According to DFT (PBEsol), spinel In2CdO4 (Fd-3m) has a calculated E_g of 0.97 eV.
At the HSE12s+SOC level, the AuNaSe2 (100) surface (P21/c) (13.6 Å film) shows a calculated E_g of 1.52 eV.